DFT results

GGA-PBEsol gives LiBS2 (I-42d) a bulk modulus B_0 of 73 GPa.

GGA-PBEsol gives TiSi3C4 (P3m1) (+1.6% uniaxial strain along [0001]) (remark: without LO-TO splitting) a highest Γ-point phonon frequency of 832 cm^-1.